When ordered W0.5Mo0.5C (space group R-3m) is calculated with DFT-PBE (remark: doubtful: it includes the strain energy of another functional's geometry), the formation enthalpy is 0.15 eV/atom. We ran DFT-PBE on γ-Fe2SiO4 (space group Fd-3m) (with the lattice vectors of Co2SiO4) and found that its mean nearest-neighbour (NN) spacing is 1.781 Å and its average Fe-site bond length (6 nearest neighbors) is 2.112 Å.